DFT results

Calculations on SiH3(NMe2) adsorbed on Si(111), with one CH3 on each top Si atom (molecular adsorbate, areal density 0.87 nm⁻²) with r2SCAN+rVV10 yield a d_min(H_ads···H_surf), nonbonded of 2.40 Å and a largest Si-H bond length change, adsorbed minus free molecule of 0.013 Å.